DFT results

Q: What does r2SCAN meta-GGA give for YPd2Au [P4/mmm]?
A: The average volume per atom is 17.8 Å³ per atom.

Q: What does r2SCAN meta-GGA give for Th2PtGe2 [P-4m2]?
A: The average volume per atom is 25.6 Å³ per atom.

Task: estimate the r2SCAN meta-GGA result for Lu(SeO3)F [P2_1/m].
Answer: magnetization M 0.00 Bohr magnetons per atom

Task: estimate the HSE06 hybrid DFT result for baddeleyite-type TiO2.
Answer: theoretical electronic band gap 3.84 eV
In the lab, TiO2 (anatase, I41/amd) shows a band gap of 3.2 eV.

Q: What does r2SCAN meta-GGA give for RaSbO3 [Fm-3m]?
A: The E_f is -2.13 eV atom⁻¹.

Q: What does anisotropic Eliashberg theory in r2SCAN give for TiBi2 [Fddd]?
A: The superconducting transition temperature from anisotropic Eliashberg theory with the r2SCAN functional is 0.0 K.

Q: What does r2SCAN, for the best-conducting or the mean polarisation give for NiAs-type CoSb (remark: above a zero of ε1 at 2.11 eV that is too damped to count)?
A: The energy ħω_pl of the lowest plasma resonance (highest-conductivity or mean polarisation) is 18.57 eV.

Q: What does r2SCAN meta-GGA give for NaAgCdAs2 [I-4m2]?
A: The magnetization M is 0.00 Bohr magnetons per atom.

Q: What does r2SCAN+rVV10 give for BiSbTe3 [R3m]?
A: The lowest zone-centre optical mode frequency is 42 cm^-1, the highest zone-centre vibrational frequency including the LO shift is 166 cm^-1 and the average frequency of the IR-active modes is 65 cm^-1.

Task: estimate the r2SCAN meta-GGA result for Hf2Zr3Ir3H [P6_3/mcm].
Answer: lowest zone-centre optical mode frequency 37 cm^-1 and highest zone-centre vibrational wavenumber excluding the longitudinal-optical (LO) shift 676 cm^-1

Q: What does r2SCAN meta-GGA give for ordered Rb0.5K0.5N3 [P4/nbm]?
A: The magnetization M is 0.00 Bohr magnetons per atom.

Q: What does r2SCAN meta-GGA give for Cs3MgH4F [I4/mcm]?
A: The crystal density is 3.51 g/cm³, the energy relative to competing phases is 9 meV per atom and the cohesive energy (E_coh) is 2.45 eV atom⁻¹.